N2H4 adsorbed on Ru(0001) with a precoverage of 5.9 NH nm⁻², periodic surface cell of 1.02 square nanometres / r²SCAN+rVV10//rev-vdW-DF2 (remark: the same calculation in rev-vdW-DF2 missed its lab check on clean surfaces) / binding energy to the surface (negative if bound): -1.39 eV / ΔΔE_ads vs. clean surface (positive = weaker binding): 0.52 eV
hydroxylated anatase TiO2(001) (4.7 terminal OH per nm²) with adsorbed C2H4, intact molecule, surface coverage 0.78 nm^-2 / HSE06-D3//r²SCAN+rVV10 (remark: not checked against measurements; the real surface's reconstruction is left out) / ΔE_ads (negative means binding): -0.43 eV
ZrCl4 adsorbed on bare Si0.5Ge0.5(100), with buckled dimers (p(2×2)), coverage 0.82 per nm², intact / RPBE-D3//r²SCAN+rVV10 (remark: the same calculation in r2SCAN+rVV10 missed its lab check; one random arrangement of the alloy) / ΔE_ads (negative means binding): -1.03 eV
SiH3(NMe2) adsorbed on amorphous InGaZnO4 with 6.9 OH per nm², intact molecule, surface coverage 0.86 nm^-2 / RPBE-D3//r²SCAN+rVV10 (remark: not checked against measurements; partly dissociated, with a bond stretched by over 18%; one small patch, and a learned potential made the glass; the surface is metastable, as it has a lower form) / ΔE_ads (negative means binding): -1.02 eV
octafluorocyclobutane adsorbed on Mo(110), with half a layer of O in threefold hollows (2×1), intact molecule, surface coverage 0.89 nm^-2 / vdW-DF2 (remark: not checked against measurements) / ΔE_ads (negative means binding): -0.38 eV
MeNH2 adsorbed on bare α-Al2O3(0001), coverage 0.73 per nm², intact / ωB97M-V//r²SCAN+rVV10 / ΔE_ads (negative means binding): -2.02 eV
HCN(ads) on TiSi(210) (Si-term., b < c < a) / rev-vdW-DF2 (remark: this method missed its lab check) / binding energy to the surface (negative if bound): -1.82 eV / formation energy referenced to gas-phase CH4, NH3 and H2: 1.39 eV
amorphous HfO2 bearing 6.7 OH per nm², with adsorbed PCl3, intact molecule, surface coverage 0.84 nm^-2 / r²SCAN+rVV10 (remark: not checked against measurements; one small patch, and a learned potential made the glass) / ΔE_ads (negative means binding): -0.80 eV
IrAl(110) slab with Al/Ir termination carrying adsorbed Al(N(CH3)2)3 / RPBE//rev-vdW-DF2 (remark: the same calculation in rev-vdW-DF2 missed its lab check) / binding energy to the surface (negative if bound): -1.10 eV / formation energy relative to Al(s), CH4(g), NH3(g) and H2(g): 5.36 eV
W(NtBu)2(NMe2)2 adsorbed on bare cubic TaN(100), distorted, intact molecule, surface coverage 0.65 nm^-2 / r²SCAN+rVV10 (remark: this method missed its lab check; the thin slab distorts; the surface is metastable, as it has a lower form; at best metastable, as a reacted form is lower in r2SCAN+rVV10; a bond of the surface opens) / ΔE_ads (negative means binding): -4.83 eV
Rh(CH2CHCH2)3 on the (111) surface of rhodium precovered with 5.1 hydrogen atoms per nm², periodic surface cell of 1.57 square nanometres / r²SCAN+rVV10//rev-vdW-DF2 (remark: the same calculation in rev-vdW-DF2 missed its lab check on clean surfaces; the slab's lower magnetic state isn't used) / binding energy to the surface (negative if bound): -1.64 eV
RuCp2 adsorbed on hydroxylated wurtzite ZnO(0001), with 5.6 bridging OH per nm², intact molecule, surface coverage 0.92 nm^-2 / r²SCAN+rVV10 (remark: not checked against measurements; the slab has an unscreened polarization field) / ΔE_ads (negative means binding): -0.78 eV
AsH3 adsorbed on bare rutile-phase SnO2(110), intact molecule, surface coverage 0.78 nm^-2 / HSE06-D3//r²SCAN+rVV10 (remark: not checked against measurements; depends on the slab's thickness; at best metastable, as a reacted form is lower in r2SCAN+rVV10) / ΔE_ads (negative means binding): -1.26 eV
WF6 on bare beta-Ga2O3(010), intact molecule, surface coverage 0.73 nm^-2 / rev-vdW-DF2//r²SCAN+rVV10 (remark: not checked against measurements; the surface is metastable, as it has a lower form; at best metastable, as a reacted form is lower in r2SCAN+rVV10; a bond of the surface opens) / ΔE_ads (negative means binding): -1.97 eV
BuNH2 adsorbed on bare Cu(111), intact molecule, surface coverage 1.14 nm^-2 / rev-vdW-DF2 (remark: the same calculation in r2SCAN+rVV10 missed its lab check) / ΔE_ads (negative means binding): -1.02 eV
HCl* on Ni/Si-terminated NiSi(111) precovered with 10.4 O*/nm², periodic surface cell of 1.16 square nanometres / RPBE//rev-vdW-DF2 (remark: the same calculation in rev-vdW-DF2 missed its lab check on clean surfaces; the surface itself rearranges; the layer rearranges into a lower form than its reference; the layer has a lower arrangement that the search missed; the search may have missed a lower arrangement of the layer; may include a further rebuilding of the surface) / binding energy to the surface (negative if bound): 0.25 eV
pyridine adsorbed on bare AlN(10-10), intact molecule, surface coverage 1.08 nm^-2 / r²SCAN+rVV10 (remark: not checked against measurements) / ΔE_ads (negative means binding): -1.96 eV
SiH3N(CH3)2/Co(0001) (clean surface), intact molecule, surface coverage 1.19 nm^-2 / r²SCAN+rVV10 (remark: this method missed its lab check; partly dissociated, with a bond stretched by over 18%; at best metastable, as a reacted form is lower in r2SCAN+rVV10) / ΔE_ads (negative means binding): -2.59 eV
SiH4 adsorption complex on clean W(110), intact molecule, surface coverage 0.88 nm^-2 / vdW-DF2 (remark: the same calculation in r2SCAN+rVV10 missed its lab check; partly dissociated, with a bond stretched by over 18%; at best metastable, as a reacted form is lower in r2SCAN+rVV10) / ΔE_ads (negative means binding): -1.44 eV
InCl3 adsorbed on α-quartz SiO2(0001) with 9.7 geminal silanols per nm², coverage 0.70 per nm², intact / ωB97M-V//r²SCAN+rVV10 (remark: the same calculation in r2SCAN+rVV10 missed its lab check; counts from the monomer, though the vapour can be largely dimers) / ΔE_ads (negative means binding): -1.26 eV
CF3CHO adsorbed on Ir(211) / RPBE//rev-vdW-DF2 (remark: the same calculation in rev-vdW-DF2 missed its lab check) / binding energy to the surface (negative if bound): -1.03 eV / formation energy referenced to gas-phase H2O, CH4, HF and H2: 4.29 eV
SiH3N(C(CH3)(NCH3))(CH3) adsorbed on Si-terminated IrSi(011) (axes b < a < c) / r²SCAN+rVV10//rev-vdW-DF2 (remark: the same calculation in rev-vdW-DF2 missed its lab check; some starts fell apart, so it may be short-lived) / binding energy to the surface (negative if bound): -2.03 eV / formation energy referenced to gas-phase CH4, NH3, SiH4 and H2: 2.85 eV
MeNH2 adsorbed on bare Ge(100), with buckled dimers (p(2×2)), coverage 0.78 per nm², intact / rev-vdW-DF2//r²SCAN+rVV10 (remark: the same calculation in r2SCAN+rVV10 missed its lab check) / ΔE_ads (negative means binding): -1.24 eV
HfCl4 adsorbed on a bare CoSi2(111) slab with a Si-Co-Si surface trilayer, intact molecule, surface coverage 0.91 nm^-2 / r²SCAN+rVV10 (remark: not checked against measurements; at best metastable, as a reacted form is lower in r2SCAN+rVV10) / ΔE_ads (negative means binding): -1.16 eV
HF on GaN(0001) carrying Cl at a 3:4 ratio to the top Ga atoms, intact molecule, surface coverage 0.95 nm^-2 / HSE06-D3//r²SCAN+rVV10 (remark: not checked against measurements; distant slab atoms move, so it may depend on the cell's size; the slab has an unscreened polarization field) / ΔE_ads (negative means binding): -0.39 eV
SiH2I2(ads) on TiN(111) with NH termination, one NH on every next nitrogen lattice site, intact molecule, surface coverage 1.08 nm^-2 / vdW-DF2 (remark: not checked against measurements; an idealized termination; at best metastable, as a reacted form is lower in r2SCAN+rVV10) / ΔE_ads (negative means binding): -0.46 eV
Ga(NMe2)3 adsorbed on hydroxylated bixbyite In2O3(111), with 3.4 bridging OH per nm², intact molecule, surface coverage 0.56 nm^-2 / rev-vdW-DF2//r²SCAN+rVV10 (remark: not checked against measurements; counts from the monomer, though the vapour can be largely dimers; a bond of the surface opens) / ΔE_ads (negative means binding): -2.34 eV
SiI3OH(ads) on Si-terminated MoSi2(112), tetragonal phase / rev-vdW-DF2 (remark: this method missed its lab check) / binding energy to the surface (negative if bound): -0.84 eV / formation energy referenced to gas-phase H2O, SiH4, HI and H2: -3.65 eV
GaMe3 adsorbed on Si(100)-(2×1), with one Cl on each dimer atom, intact molecule, surface coverage 0.85 nm^-2 / RPA+rSE@PBEsol//r²SCAN+rVV10 (remark: not checked against measurements; at best metastable, as a reacted form is lower in r2SCAN+rVV10) / ΔE_ads (negative means binding): -0.37 eV
Al(CH3)3 adsorbed on Al-terminated θ-CuAl2(001) precovered with 1.6 acac per nm², 1.83 nm² cell, acac: acetylacetonate / RPBE//rev-vdW-DF2 (remark: the same calculation in rev-vdW-DF2 missed its lab check on clean surfaces; the surface itself rearranges) / binding energy to the surface (negative if bound): 0.07 eV
TiCl4 + clean bixbyite Y2O3(111) system, intact molecule, surface coverage 0.52 nm^-2 / r²SCAN+rVV10 (remark: not checked against measurements; at best metastable, as a reacted form is lower in r2SCAN+rVV10) / ΔE_ads (negative means binding): -3.70 eV
(CH3)3CNH2 adsorbed on the Si-terminated TaSi2(10-12) surface / r²SCAN+rVV10//rev-vdW-DF2 (remark: the same calculation in rev-vdW-DF2 missed its lab check) / binding energy to the surface (negative if bound): -1.26 eV / formation energy referenced to gas-phase CH4, NH3 and H2: 1.67 eV